Calculated properties

- sulfur-doped silicon (Fd-3m) with a substitutional dopant concentration of 7.7×10²⁰ cm⁻³ (1.56 at.%), periodic neutral impurities, r2SCAN lattice of the undoped host: r2SCAN (remark: not checked against measurements) calculated change in Eg due only to the lattice strain from the dopants -0.002 eV
- one Ar atom on free-standing graphene with a divacancy rebuilt as three pentagons and three heptagons: RPBE-D3(0) on r2SCAN+rVV10 geometries (remark: r2SCAN+rVV10 missed its lab check on the few such cases measured; bonds of the sheet break open; the path crosses beside the opening; partly strain, at r2SCAN+rVV10's lattice constant) permeation transition-state energy relative to the gas phase 20.40 eV, energy difference between the permeation transition state and the physisorbed state 20.48 eV